First-principles data

- NaCl-type AlN with 16.7% Zn and 16.7% Ge substitution on the cation sublattice, zero stress, one Al₃₂Zn₈Ge₈N₄₈ special quasirandom structure (SQS): DFT (r2SCAN) (remark: the same calculation in HSE06 missed its lab check) calculated E_gap (counting any defect levels) 2.16 eV
- rock salt AlN with C on 4.17% of the anion sites and O on 4.17% of the anion sites, fully relaxed Al₄₈C₂N₄₄O₂ supercell: r2SCAN+rVV10 (remark: the same calculation in HSE06 missed its lab check) calculated E_gap (counting any defect levels) 5.10 eV
- polar orthorhombic (Pca21) ZrO2 with Ge on 3.12% of the cation sites and Sn on 3.12% of the cation sites, stress-free, one quasi-random Zr30GeSnO64 cell, uniform polarization reversal with the polar and spacer layers swapping roles: HSE06 on r2SCAN+rVV10 geometries (remark: the band's highest image may be no saddle) calculated E_gap (at the transition state) 5.55 eV
- wz-AlN:In,Y with 8.33% In and 8.33% Y as percentages of all cation sites, cell relaxed to zero stress, single Al₄₀In₄Y₄N₄₈ SQS, all units switched together via the layered hexagonal phase: HSE06 on r2SCAN+rVV10 geometries calculated E_gap (at the transition state) 3.58 eV
- vacancy-compensated Nd-doped Pca2₁ HfO₂, Nd on 6.25% of cation sites and vacancies on 1.56% of O sites, (111) film, +2% biaxial strain, Hf₃₀Nd₂O₆₃ SQS cell, homogeneous polarization switching with polar and spacer layers interchanged: HSE06 on r2SCAN+rVV10 geometries (remark: another path to the same state is lower; 4f levels left out) calculated E_gap (at the transition state) 5.12 eV
- antipolar Pbca-HfO₂ with 9.38% of the host cations replaced by aluminum and 9.38% by vanadium, zero stress, one Hf₂₆Al₃V₃O₆₄ special quasirandom structure (SQS): HSE06 on r2SCAN+rVV10 geometries (remark: not checked against measurements) calculated E_gap (counting any defect levels) 3.07 eV
- t-phase Hf₀.₅Zr₀.₅O₂ (space group P42/nmc), in-plane lattice fixed to the polar phase's (101) plane at +3% biaxial strain, most stable orientation of this phase, one Hf₁₆Zr₁₆O₆₄ special quasirandom structure: HSE06 on r2SCAN+rVV10 geometries (remark: not checked against measurements; the tetragonal cell is distorted, and is tetragonal only on average) calculated E_gap 5.88 eV
- t-phase Hf₀.₅Zr₀.₅O₂ (space group P42/nmc) with 6.25 cation% Sc and 6.25 cation% P, zero stress, one Hf₁₄Zr₁₄Sc₂P₂O₆₄ special quasirandom structure (SQS): hybrid DFT (HSE06) (remark: not checked against measurements; the tetragonal cell is distorted, and is tetragonal only on average) calculated E_gap (counting any defect levels) 5.85 eV
- Mg/Mo co-substituted Pca2₁ HfO₂ (Mg on 3.12% of cation sites, Mo on 3.12% of cation sites), zero external stress, single Hf₃₀MgMoO₆₄ SQS cell, concerted ferroelectric switching by O migration across the cation layers via Pbcm: HSE06 on r2SCAN+rVV10 geometries calculated E_gap (at the transition state) 2.97 eV
- vacancy-compensated Er-doped Pca2₁ HfO₂, Er on 6.25% of cation sites and vacancies on 1.56% of O sites, uniform cation-plane-crossing switching path through Pbcm (oxygen crosses), (111) film, ε_biax = +2%, one quasirandom Hf₃₀Er₂O₆₃ cell: HSE06 on r2SCAN+rVV10 geometries (remark: 4f levels left out) calculated E_gap (at the transition state) 4.88 eV
- La/V co-substituted Pca2₁ ZrO₂ (La on 9.38% of cation sites, V on 9.38% of cation sites), zero stress, one Zr₂₆La₃V₃O₆₄ special quasirandom structure (SQS): HSE06 on r2SCAN+rVV10 geometries (remark: not checked against measurements; the polar phase is strongly distorted) calculated E_gap (counting any defect levels) 3.54 eV
- wurtzite GaN doped with 8.33% In on the cation sites, (0001) film, ε_xx = ε_yy = -1%, single SQS cell (Ga₄₄In₄N₄₈), lowest unconstrained switching pathway found, 48 f.u. switched: HSE06 on r2SCAN+rVV10 geometries calculated E_gap (at the transition state) 2.90 eV